Simulation summary

## CaWO4 (space group P2/c)
HSE06 (on a learned potential's structures, which DFT didn't relax again where its forces were small, with any size correction from that potential's own relaxations, and in HSE06's lattice) results
HSE06 migration barrier of interstitial Cu along the lowest-energy path: 0.33 eV

## Ag2BeGeS4 (space group I-4)
DFT-HSE06 results
formation energy of the most stable exchange antisite pair: 1.19 eV

## intermetallic La3Ni4Ga4 (space group I-43m), (211) facet
DFT-r2SCAN results
E_ads(H) from r2SCAN: -1.06 eV
E_ads of CO (r2SCAN): -2.455 eV
r2SCAN adsorption energy of H relative to that of CO: 1.40 eV

## CuPt2Te6 (copper platinum telluride) (space group P-31m)
r²SCAN+D4 results
ρ_calc: 9.19 g cm⁻³
energy relative to the most stable decomposition products: 14 meV atom⁻¹
density of states at the Fermi level: 0.40 per eV per atom